Simulation summary

the reaction cyclo[C(CH3)(SiI3)CHCHCHCH]* → cyclo[C(CH3)(SiI2)CHCHCHCH]* + I* on Si-terminated ZrSi2(021) (axes c < a < b) was studied in r2SCAN+rVV10//rev-vdW-DF2 (remark: the same calculation in rev-vdW-DF2 missed its lab check), where its intrinsic activation energy of the surface step, from the adsorbed reactant equals 0.41 eV and its ETS − E(gas-phase reactant) equals -1.00 eV.
Within RPBE on rescaled r2SCAN geometries, a free-standing [100] nanowire (d = 0.76 nm) of hafnium nitride (space group Fm-3m) (18 atoms/cell, cell formula Hf9N9, 300 K, I ∥ wire axis) (remark: not checked against measurements) is found to have a conductance in the ballistic limit (Fermi energy shifted by -0.2 eV) of 5.05 G₀, a conductance in the ballistic limit (Fermi energy shifted by -0.1 eV) of 5.70 G₀, a conductance in the ballistic limit (Fermi energy shifted by +0.1 eV) of 8.08 G₀ and a conductance in the ballistic limit (Fermi energy shifted by +0.2 eV) of 9.40 G₀.
The reaction Sc* + 3 F* + THF(g) → Sc vacancy + ScF3(THF)(g) at a top Sc atom (originally bonded to 5 F) on five-coordinate site of ScF3(100) (1.62 nm^2 surface supercell) was studied in ωB97M-V//r2SCAN+rVV10 (remark: not checked against measurements; includes a rearrangement of the surface; the vacancy's form may be peculiar to r2SCAN+rVV10), where its overall reaction energy per atom removed equals 3.94 eV.
Within LAK on r2SCAN geometries, a Zn atom (neighbours O at 1.91, 1.96, 1.98 and 2.19 Å; nearest metal Zn at 2.87 Å; 4.74 Å from the defect) at an O vacancy holding one H (charge 0; as H on metal; the missing O was bonded to 1 Ga and 3 Zn; nearest metals Zn at 1.6 Å, Ga at 1.9 Å, Zn at 2.3 Å, Zn at 2.3 Å and Ga at 3.2 Å) in amorphous Ga-Zn oxide (Ga:Zn = 1:5) (remark: not checked against measurements; a learned potential made the glass; it may ionize in a larger cell; the isotropic part lacks core polarization; this form is never the stable one in HSE06) is found to have a ⁶⁷Zn isotropic hyperfine parameter A_iso of 10.8 MHz, a principal value of A(⁶⁷Zn) with the smallest magnitude of 10.2 MHz, a ⁶⁷Zn HFC tensor principal value of intermediate magnitude of 10.9 MHz and a ⁶⁷Zn hyperfine principal value (largest in magnitude) of 11.4 MHz.
Within LAK with a full core hole on r2SCAN geometries, the O atom (of those within 4 Å) whose 1s level changes most at an O vacancy (charge 0) in amorphous InGaZnO4 with a low mass density of 4.75 g cm⁻³ (remark: such values missed their lab check; a learned potential made the glass; some sites aren't minima in HSE06; some sites include a lasting rearrangement of the glass) is found to have a centre of gravity of the oxygen K-edge absorption spectrum in the range 528–548 eV (broadened by 1 eV, calibrated to the experimental ZnO peak), mean for the 5 sites with 2 In and 1 Zn nearest neighbours of 538.28 eV, a mean O K-edge centroid energy for O bonded to 1 In, 1 Ga and 1 Zn (6 sites, 528–548 eV window, 1 eV broadening, calibrated against the experimental ZnO peak) of 538.39 eV, an O K-edge onset shift relative to the same atom without the defect, averaged over 32 sites of -0.42 eV, a shift in the O K-edge onset energy relative to the same atom in the defect-free structure, lowest value among 32 sites of -1.41 eV, an O K-edge absorption onset shift relative to the same atom without the defect, maximum over 32 sites of 0.22 eV and a 1σ(ΔE_onset) for O K-edge absorption over 32 sites of 0.38 eV.
Within r2SCAN with HSE06 band edges, Fe on Y's site in rhombohedral YOF (space group R-3m) (remark: a charge may not be stable; the carriers may be the host's own; this method missed its lab check) is found to have a lowest stable net charge of -3 e.
Within harmonic transition-state theory on optB88-vdW//rev-vdW-DF2, SiH3N(CH3)2* scission to SiH2N(CH3)2* + H* on Si-terminated PtSi (011) (axis convention b < a < c) precovered by 17.7 Pt nm⁻² (cell cross-section 1.58 nm^2) (remark: the same calculation in rev-vdW-DF2 missed its lab check on clean surfaces' barriers; an adsorbed state may be short-lived; it may split as it lands; the saddle has no imaginary mode on a rigid slab; may be too fast, as any rise to the separated fragments isn't counted) is found to have a lg(k_fwd/s⁻¹) at 200 °C of 11.9, a lg(k_fwd/s⁻¹) at 300 °C of 11.9 and a lg(k_fwd/s⁻¹) at 400 °C of 12.0.
A Si atom (bonded to 1 H at 1.47 Å, 2 Si at 2.34 to 2.35 Å and 1 Ge at 2.39 Å; bonded to the added H; 4.6 Å into the Si0.75Ge0.25 from the Si0.75Ge0.25/SiO2 interface at the channel's upper face) at a Si vacancy with added 3 H (charge -1; 3.2 Å into the Si0.75Ge0.25 from the Si0.75Ge0.25/SiO2 interface at the channel's upper face) in a stack of HfO2/SiO2 on Si0.75Ge0.25(001) strained to Si was studied in PBEsol ΔSCF on HSE06 geometries (remark: atoms' shifts narrowly missed their lab check; one small model of the interface; the alloy is an ordered stand-in; the frozen core made Si's shifts 12% too large in test molecules), where its Si 2p core-level shift (CLS) referenced to the same atom in the defect-free cell equals -0.42 eV, its initial-state term of ΔEB(Si 2p) relative to the same atom in the defect-free model equals -0.57 eV and its ΔEB^final(Si 2p), screening term only, vs. the same atom without the defect equals 0.15 eV.
Within PBEsol on HSE06 geometries, aluminum-site palladium (Pd_Al) in aluminum nitride (charge -2, spin 1/2, about Cs symmetry, nucleus: N with 3 Al at 1.82 Å and 1 Pd at 2.15 Å, 2.15 Å from the atom with the most spin) is found to have an isotropic part of the nitrogen-14 hyperfine tensor of 11.3 MHz, an axial part b of the ¹⁴N hyperfine interaction (A∥ = a_iso + 2b) of 6.97 MHz, an e²Qq/h (¹⁴N) of 1.88 MHz and a net unpaired spin inside the atomic Voronoi polyhedron of 0.140 electrons.
Randomly distributed Ta_Mo substitutional defects in molybdenum (space group Im-3m) (defect-to-lattice-site ratio 25.0:100) was studied in r2SCAN on PBEsol geometries, where its DOS at EF equals 0.44 states/(eV atom).
Si2Cl6 on Ni/Si-terminated NiSi(111) with preadsorbed Cp (1.9 nm⁻²) (cell cross-section 1.54 nm^2) was studied in RPBE//rev-vdW-DF2 (remark: the same calculation in rev-vdW-DF2 missed its lab check on clean surfaces; the clean surface's cell may differ in width), where its change in adsorption energy relative to the clean surface (positive = weaker binding) equals 0.08 eV.
Within r2SCAN+rVV10, the reaction Ga* + 3 F* + 3 Zn(C2H5)2(g) → Ga vacancy + Ga(C2H5)3(g) + 3 ZnF(C2H5)(g) at a top Ga atom (originally bonded to 5 F) on GaF3(01-12) at its fivefold site (2.01 nm² cell) (remark: this method missed its lab check on which materials etch) is found to have an overall reaction energy per atom removed of 4.00 eV.
La migration by the vacancy mechanism in NiAl (space group Pm-3m) (on Ni's site, paired with a vacancy of Ni) was studied in r²SCAN (remark: not checked against measurements; may not be converged with the cell's size; the host rearranges differently round the pair and the lone vacancy; in the lowest pair an atom of Al has filled the Ni vacancy and left its own site empty), where its binding energy of the solute–vacancy pair (positive values mean binding) equals 1.28 eV.
Within DD-RSH-CAM, hafnium-site calcium (Ca_Hf) in CdI2-type hafnium disulfide (remark: this charge state isn't settled) is found to have a dNN(Ca–S) at q = 0 of 2.60 Å, a distance of the Ca atom from the lattice site, charge 0 of 0.75 Å, a dNN(Ca–S) at q = -1 of 2.71 Å, a distance of the Ca atom from the lattice site, charge -1 of 0.02 Å, a dNN(Ca–S) at q = -2 of 2.70 Å and a distance of the Ca atom from the lattice site, charge -2 of 0.00 Å.
Within HSE06, an interstitial rhodium atom (Rh_i) in alpha-alumina (space group R-3c) (charge +1, spin 1, about S6 symmetry, nucleus: Al with 6 O at 1.82 to 2.09 Å and 1 Rh at 2.24 Å, 2.24 Å from the atom with the most spin, mean of 2 alike) (remark: the isotropic part lacks core polarization) is found to have a principal ²⁷Al hyperfine coupling of smallest magnitude of -14.8 MHz, a ²⁷Al principal hyperfine constant Aii (middle in magnitude) of -16.9 MHz and a principal ²⁷Al hyperfine coupling of largest magnitude of -16.9 MHz.
an adsorbed Zn monomer on clean HfO2(-111) (monoclinic phase) was studied in transition-state theory on r2SCAN+rVV10 (remark: this method missed its lab check on barriers; a lower route may have been missed), where its k_hop per path along the easiest direction (T = 25 °C) equals 1.2e+08 s⁻¹, its k_hop per path along the easiest direction (T = 100 °C) equals 1.5e+09 s⁻¹, its k_hop per path along the easiest direction (T = 250 °C) equals 2.4e+10 s⁻¹ and its k_hop per path along the easiest direction (T = 400 °C) equals 1.2e+11 s⁻¹.
An N atom (bonded to 1 N at 1.61 Å and 2 Si at 1.69 to 1.78 Å; 0.0 Å from the defect's centre; 3.6 Å into the amorphous Si3N4 from the interface at the Ga face (0001) of GaN) at an N dangling bond (backed by two Si) (charge +1; 3.6 Å into the amorphous Si3N4 from the interface at the Ga face (0001) of GaN) in a stack of polar-oriented GaN with Si3N4 overlayers was studied in PBEsol ΔSCF on HSE06 geometries (remark: atoms' shifts narrowly missed their lab check; one small model of the interface), where its N 1s core-level shift (CLS) referenced to the same atom in the defect-free cell equals 1.09 eV, its initial-state term of ΔEB(N 1s) relative to the same atom in the defect-free model equals 1.96 eV and its ΔEB^final(N 1s), screening term only, vs. the same atom without the defect equals -0.87 eV.
Within transition-state theory with Eckart tunneling on r2SCAN-D4//ωB97X-D3(BJ), the gas-phase reaction of Sc(N(CH3)2)3 with OH to form Sc(CH3NCH2)(N(CH3)2)2 and H2O (remark: not checked against measurements; in ωB97M-V at 300 °C it's limited by collisions, so only an upper bound; overstated, as the saddle lies below the reactants; the pair may be trapped as a complex) is found to have a log10 k at 100 °C (high-pressure limit, k in cm³ molecule⁻¹ s⁻¹) of -9.3, a log10 k at 200 °C (high-pressure limit, k in cm³ molecule⁻¹ s⁻¹) of -9.2, a log10 k at 300 °C (high-pressure limit, k in cm³ molecule⁻¹ s⁻¹) of -9.2 and a log10 k at 400 °C (high-pressure limit, k in cm³ molecule⁻¹ s⁻¹) of -9.1.
a free-standing (100) slab of tetragonal (P42/nmc) Hf0.5Zr0.5O2 with 8 cation layers (indices based on a 3.6 × 3.6 × 5.2 Å unit cell, alternating Hf/Zr layers, 3 substitution(s) of 2 F for one O per 37 Å² on each side) was studied in r2SCAN on r2SCAN+rVV10 geometries (remark: not checked against measurements; the bare film is only metastable; it may have no barrier to the lower form; only metastable), where its reaction energy relative to the bare film per O replaced by 2 F, consuming HF and releasing H2O (negative if favorable) equals -2.024 eV.
Germanium-site yttrium (Y_Ge) in quartz-type germanium dioxide (N↑ − N↓ equivalent to 1 μB at q = 0 and 0 μB at q = -1) was studied in r²SCAN (remark: the same atoms are lower as another defect; such values missed their lab check), where its Franck–Condon energy EFC in final charge state 0, from the ground-state geometry of initial charge state -1 equals 0.60 eV and its Franck–Condon energy EFC in final charge state -1, from the ground-state geometry of initial charge state 0 equals 1.43 eV.
Within HISS + one-dimensional multiphonon theory with HSE06 coupling, silicon-site antimony (Sb_Si) in sinoite (disilicon dinitride oxide) (total spin moment of 1 μB in the -2 charge state and 0 μB in the -3 charge state, with a metastable structure in the -3 charge state) (remark: one charge is never the lowest (negative U); the same atoms are lower as another defect; the repulsion is overstated; depends on where the coupling is taken; such values missed their lab check badly, and real capture can be far faster) is found to have a direct non-radiative multiphonon capture cross-section for electrons at room temperature, defect initially in charge state -2 of 5.6e-21 cm².
interstitial carbon close to the interface of SiO2 with the (1-100) face of 4H-SiC (in SiO2 (amorphous), d = 1.0 Å from interface 2, bonded neighbours 1 C + 3 Si and 1 C + 2 Si in charge states +2 and -2, respectively) was studied in HSE06 (remark: one site in one model; one charge is only metastable; not converged with the cell's size; its depth differs with its charge; this method missed its lab check), where its Et − Ev (-1/-2), 4H-SiC equals 3.76 eV, its (-1/-2) level below EC of 4H-SiC equals -0.62 eV, its defect level (-1/-2) above EV of a-SiO2 equals 6.23 eV and its E_CBM(a-SiO2) − ε(-1/-2) equals 1.24 eV.
Within HSE06, a vacant As site close to the coherent, pseudomorphic Al0.25Ga0.75As/GaAs(001) interface (3.5 Å from interface 1 on the GaAs side, site with 4 Ga neighbors) (remark: one site in one model; one charge is only metastable; this method missed its lab check) is found to have a position of the vertical +2 → +1 level above the top of the valence band of GaAs of 0.40 eV, a reorganisation energy released in charge state +1 after vertical charge transition from +2 of 0.63 eV and a ΔQ between the relaxed geometries of charge states +2 and +1 of 11.6 amu^½ Å.
the Si-O bond-breaking step for hydridosilsesquioxane (cluster model SiH(OSiH3)2-OSiH3) reacting with HF2⁻ in water (1 M etchant, 3 more waters treated explicitly, associative channel) was studied in PBE0-D3(BJ)/SMD//B3LYP-D4 (remark: this method missed its lab check), where its G_rel of the reactant complex (RC) at 25 °C, with the infinitely separated reactants set to zero equals 42.1 kJ/mol, its G_rel of the 1st intermediate (adduct, T = 25 °C, referenced to separated reactants) equals 45.2 kJ/mol, its ΔG‡ of TS2 (2 H transfers) measured from the separated reactants at 25 °C equals 56.8 kJ/mol, its Gibbs energy ΔG of the 2nd intermediate (addition complex) relative to the infinitely separated reactants at 25 °C equals 48.2 kJ/mol, its Gibbs free energy change for forming the third intermediate (adduct) from the isolated reactants at 25 °C equals 51.5 kJ/mol and its ΔG‡ for Si-O bond cleavage via TS3 measured from the separated reactants at 25 °C equals 55.4 kJ/mol.